Computed values

a shorted FeCAP made of (001)-oriented Pca21 Hf<sub>0.5</sub>Zr<sub>0.5</sub>O<sub>2</sub> and (111)-oriented, titanium-terminated TiN electrodes (8 cation planes thick, ordered alloy, rock-salt TiN strained to fit the film, abrupt single-domain model, polarization counted from cubic fluorite, with 1 O added for each outermost cation at its top interface, polarized away from the top interface) was studied in TASK on r2SCAN+rVV10 geometries (remark: the same calculation in HSE06 missed its lab check; the film became distorted at an interface), where its E<sub>C</sub> − E<sub>F</sub> at the interface that the polarisation points away from equals 1.77 eV, its electron barrier height for polarization directed toward the interface equals 0.61 eV, its Φ<sub>p</sub> (P pointing away from the interface) equals 3.52 eV and its hole barrier height for polarization directed toward the interface equals 4.68 eV.

a shorted capacitor of polar (Pca21) HfO2 (111) between Si-ended CoSi2(111) electrodes (6 cation planes thick, fluorite-type CoSi2 strained to fit the film, abrupt single-domain model, polarization counted from cubic fluorite) was studied in PBEsol with a finer k-mesh on r2SCAN+rVV10 geometries (remark: the same calculation in HSE06 missed its lab check; the electrode is strained by up to 5.3%), where its E<sub>C</sub> − E<sub>F</sub> at the interface that the polarisation points away from equals 1.53 eV, its electron barrier height for polarization directed toward the interface equals 1.79 eV, its Φ<sub>p</sub> (P pointing away from the interface) equals 2.85 eV and its hole barrier height for polarization directed toward the interface equals 2.59 eV.

Within HSE06 band edges on the r2SCAN+rVV10 line-up, a shorted capacitor of polar (Pca21) ZrO2 (001) between SrO-ended SrVO3(001) electrodes (8 cation planes thick, cubic perovskite SrVO3 strained to fit the film, abrupt single-domain model, polarization counted from cubic fluorite) (remark: this method missed its lab check; the electrode is strained by up to 6.3%; sensitive to spin) is found to have an E<sub>C</sub> − E<sub>F</sub> at the interface that the polarisation points away from of 1.98 eV, an electron barrier height for polarization directed toward the interface of 2.19 eV, a Φ<sub>p</sub> (P pointing away from the interface) of 3.56 eV and a hole barrier height for polarization directed toward the interface of 3.35 eV.

Within PBEsol on r2SCAN+rVV10 geometries, a shorted capacitor of wurtzite ZnO (0001) between Pt(111) electrodes (8 cation planes thick, fcc Pt strained to fit the film, abrupt single-domain model) (remark: the same calculation in HSE06 missed its lab check; carriers spilled into the film in r2SCAN+rVV10, so barriers and fields reflect a pinned band edge, not the interface) is found to have an E<sub>C</sub> − E<sub>F</sub> at the interface that the polarisation points away from of -0.41 eV, an electron barrier height for polarization directed toward the interface of 0.18 eV, a Φ<sub>p</sub> (P pointing away from the interface) of 1.12 eV and a hole barrier height for polarization directed toward the interface of 0.53 eV.

Within RPBE on r2SCAN+rVV10 geometries, a (001)-oriented SrRuO<sub>3</sub>/P4mm-PbTiO<sub>3</sub>/SrRuO<sub>3</sub> heterostructure with SrO-terminated electrodes under short-circuit boundary conditions (17 cation planes thick, ending in TiO2, cubic perovskite SrRuO3 strained to fit the film, abrupt single-domain model, with Sn in place of all the outermost cations at its top interface, polarized away from the top interface) (remark: the same calculation in HSE06 missed its lab check; sensitive to spin; carriers spilled into the film in r2SCAN+rVV10, so barriers and fields reflect a pinned band edge, not the interface) is found to have an E<sub>C</sub> − E<sub>F</sub> at the interface that the polarisation points away from of 1.05 eV, an electron barrier height for polarization directed toward the interface of -0.24 eV, a Φ<sub>p</sub> (P pointing away from the interface) of 0.64 eV and a hole barrier height for polarization directed toward the interface of 1.93 eV.

a T-phase (P4mm) PbTiO<sub>3</sub> (001) layer between two grounded Pt (001) contacts (25 cation planes thick, ending in PbO, fcc Pt strained to fit the film, abrupt single-domain model) was studied in PBEsol with a finer k-mesh on r2SCAN+rVV10 geometries (remark: the same calculation in HSE06 missed its lab check), where its E<sub>C</sub> − E<sub>F</sub> at the interface that the polarisation points away from equals 1.09 eV, its electron barrier height for polarization directed toward the interface equals 0.76 eV, its Φ<sub>p</sub> (P pointing away from the interface) equals 0.60 eV and its hole barrier height for polarization directed toward the interface equals 0.94 eV.

Within LDA on r2SCAN+rVV10 geometries, a shorted capacitor of polar (Pca21) Hf0.5Zr0.5O2 (111) between Ru(0001) electrodes (6 cation planes thick, ordered alloy, hcp Ru strained to fit the film, abrupt single-domain model, polarization counted from cubic fluorite, with Ta in place of all the outermost cations and 1/2 O added for each outermost cation at its top interface, polarized away from the top interface) (remark: the same calculation in HSE06 missed its lab check) is found to have an E<sub>C</sub> − E<sub>F</sub> at the interface that the polarisation points away from of 1.00 eV, an electron barrier height for polarization directed toward the interface of 1.73 eV, a Φ<sub>p</sub> (P pointing away from the interface) of 2.98 eV and a hole barrier height for polarization directed toward the interface of 2.25 eV.

Within r2SCAN+rVV10, the Mo/o-Hf<sub>0.5</sub>Zr<sub>0.5</sub>O<sub>2</sub>/Mo stack in short circuit ((001)-oriented Pca2_1 film, (110)-oriented metal) (8-cation-layer ordered-alloy film, bcc-Mo electrodes strained to the film lattice, monodomain, sharp interfaces, P relative to cubic fluorite, topmost cation layer fully substituted with Y, 1/2 O vacancies at the top interface per cation in that layer, P pointing away from the top electrode) (remark: the same calculation in HSE06 missed its lab check) is found to have an E<sub>C</sub> − E<sub>F</sub> at the interface that the polarisation points away from of 3.06 eV, an electron barrier height for polarization directed toward the interface of 1.35 eV, a Φ<sub>p</sub> (P pointing away from the interface) of 1.52 eV and a hole barrier height for polarization directed toward the interface of 3.23 eV.

a wurtzite-phase Al<sub>0.75</sub>Sc<sub>0.25</sub>N (0001) layer between two grounded N-terminated ZrN (111) contacts (monodomain ordered-alloy slab of 8 cation planes, minority cations forming zigzag chains, NaCl-structure ZrN strained to be commensurate with the slab) was studied in HSE06 band edges on the r2SCAN+rVV10 line-up (remark: this method missed its lab check; an electrode reconstructed; an interface reacted), where its E<sub>C</sub> − E<sub>F</sub> at the interface that the polarisation points away from equals 3.28 eV, its electron barrier height for polarization directed toward the interface equals 2.71 eV, its Φ<sub>p</sub> (P pointing away from the interface) equals 1.56 eV and its hole barrier height for polarization directed toward the interface equals 2.13 eV.

Within PBEsol with a finer k-mesh on r2SCAN+rVV10 geometries, a shorted capacitor of polar (Pca21) Hf0.5Zr0.5O2 (001) between W(110) electrodes (8 cation planes thick, ordered alloy, bcc W strained to fit the film, abrupt single-domain model, polarization counted from cubic fluorite, with La in place of all the outermost cations and 1/2 O removed for each outermost cation at its top interface, polarized away from the top interface) (remark: the same calculation in HSE06 missed its lab check) is found to have an E<sub>C</sub> − E<sub>F</sub> at the interface that the polarisation points away from of 1.97 eV, an electron barrier height for polarization directed toward the interface of 1.65 eV, a Φ<sub>p</sub> (P pointing away from the interface) of 2.07 eV and a hole barrier height for polarization directed toward the interface of 2.39 eV.

FE Hf<sub>0.5</sub>Zr<sub>0.5</sub>O<sub>2</sub>(001) (Pca2_1) between Si-terminated CoSi<sub>2</sub>(001) plates with no voltage across them (8 cation planes thick, ordered alloy, fluorite-type CoSi2 strained to fit the film, abrupt single-domain model, polarization counted from cubic fluorite, with 1 O removed for each outermost cation at its top interface, polarized toward the top interface) was studied in HSE06 band edges on the r2SCAN+rVV10 line-up (remark: this method missed its lab check; the electrode is strained by up to 5.1%), where its E<sub>C</sub> − E<sub>F</sub> at the interface that the polarisation points away from equals 1.73 eV, its electron barrier height for polarization directed toward the interface equals 0.83 eV, its Φ<sub>p</sub> (P pointing away from the interface) equals 3.98 eV and its hole barrier height for polarization directed toward the interface equals 4.89 eV.

Within spin-polarized r2SCAN+rVV10 on geometries relaxed without spin, a shorted capacitor of wurtzite Al0.67Sc0.33N (0001) between Pt(111) electrodes (8 cation planes thick, ordered alloy with zigzag chains of the rarer cation, fcc Pt strained to fit the film, abrupt single-domain model, with 1/3 N removed and 1/3 O added for each outermost cation at its top interface, polarized toward the top interface) (remark: the same calculation in HSE06 missed its lab check) is found to have an E<sub>C</sub> − E<sub>F</sub> at the interface that the polarisation points away from of 1.80 eV, an electron barrier height for polarization directed toward the interface of 1.46 eV, a Φ<sub>p</sub> (P pointing away from the interface) of 1.42 eV and a hole barrier height for polarization directed toward the interface of 1.76 eV.

Within r2SCAN+rVV10, a shorted capacitor of monoclinic (P21/c) ZrO2 (001) between Si-ended CoSi2(001) electrodes (8 cation planes thick, clamped to the polar phase's lattice, twofold axis a along the polar phase's long axis, fluorite-type CoSi2 strained to fit the film, abrupt single-domain model) (remark: the same calculation in HSE06 missed its lab check) is found to have a mean electron SBH of the two contacts of 0.69 eV and a (Φ<sub>p</sub>,top + Φ<sub>p</sub>,bottom)/2 of 3.56 eV.

a shorted FeCAP made of (001)-oriented Pca21 HfO<sub>2</sub> and (111)-oriented, nitrogen-terminated NbN electrodes (monodomain film of 8 cation layers, rocksalt NbN electrodes strained to the film lattice, sharp interfaces, P relative to cubic fluorite) was studied in r2SCAN+rVV10 (remark: the same calculation in HSE06 missed its lab check; an electrode reconstructed), where its E<sub>C</sub> − E<sub>F</sub> at the interface that the polarisation points away from equals 3.06 eV, its electron barrier height for polarization directed toward the interface equals 4.09 eV, its Φ<sub>p</sub> (P pointing away from the interface) equals 2.01 eV and its hole barrier height for polarization directed toward the interface equals 0.99 eV.

a shorted capacitor of polar (Pca21) ZrO2 (111) between W(111) electrodes (6 cation planes thick, bcc W strained to fit the film, abrupt single-domain model, polarization counted from cubic fluorite) was studied in PBEsol on r2SCAN+rVV10 geometries (remark: the same calculation in HSE06 missed its lab check; the electrode is strained by up to 7.2%), where its E<sub>C</sub> − E<sub>F</sub> at the interface that the polarisation points away from equals 0.68 eV, its electron barrier height for polarization directed toward the interface equals 0.83 eV, its Φ<sub>p</sub> (P pointing away from the interface) equals 3.18 eV and its hole barrier height for polarization directed toward the interface equals 3.03 eV.

a wurtzite AlN(0001) capacitor with short-circuited Pt(111) electrodes (film thickness 12 cation planes, face-centered cubic platinum strained in-plane to match the film, atomically sharp interfaces, single-domain state) was studied in LDA on r2SCAN+rVV10 geometries (remark: the same calculation in HSE06 missed its lab check; an electrode reconstructed), where its E<sub>C</sub> − E<sub>F</sub> at the interface that the polarisation points away from equals 3.09 eV, its electron barrier height for polarization directed toward the interface equals 2.99 eV, its Φ<sub>p</sub> (P pointing away from the interface) equals 1.23 eV and its hole barrier height for polarization directed toward the interface equals 1.33 eV.